Compound	Space group	Case	Functional	Remark	Result
SiH<sub>2</sub>Cl<sub>2</sub> adsorbed on I-precovered (5.2 nm⁻²) Si-terminated NbSi<sub>2</sub>(10-12)	-	surface cell area 1.53 nm²	optB88-vdW//rev-vdW-DF2	the same calculation in rev-vdW-DF2 missed its lab check on clean surfaces; the surface itself rearranges; an adsorbed state may be short-lived; it binds differently on the clean surface	change in adsorption energy from the clean surface (positive if weaker) 0.15 eV
diamond cubic Si	Fd-3m	N on Si's site next to Sn on Si's site, charge -1, atom: N with 3 Si at 1.83 to 1.84 Å, part of the defect	r²SCAN ΔSCF	such values missed their lab check; one k-point can split like atoms by about 0.3 eV	core-level N 1s binding-energy shift (relative to N on Si's site at charge -1) -0.11 eV; initial-state part of the N 1s shift (relative to N on Si's site at charge -1) -0.03 eV; final-state (screening) part of the N 1s shift (relative to N on Si's site at charge -1) -0.08 eV